crystal; symmetry; system; method; softest optical mode frequency at q = 0 (negative if unstable) [cm^-1]
La2TiScO6; P4/mmm; -; SevenNet-0 (machine-learned potential); -131.5
hcp Ru; -; -; GFN1-xTB (tight binding); 157.4
MoWTe4; -; sheet, -1.5% biaxial strain in its plane; PET-MAD-S 1.6 (machine-learned potential); 52.19
Ge3Si2; R3m; -; PBEsol; 51.58
CsLi2Sb; No. 225; -; PBE+D4; 67.79
SnSiGe2; No. 156; +3% (0001) biaxial strain; PBE; 51.57
Li6LaYP4; No. 10; -; SevenNet-0+D3(BJ) (machine-learned potential); 90.38
IrPtO4; No. 164; -; PBE+D3(BJ); 29.61
ZnGeN2; No. 160; -; LDA; 122.7
InSe; I4/mcm; -; PET-OMAD-S (machine-learned potential); -30.95
Rb2Te; No. 225; at the lattice parameters of Rb2Se; PBEsol; 91.60
GeTaP2Cl; No. 46; -; PET-OMAD-S (machine-learned potential); -150.3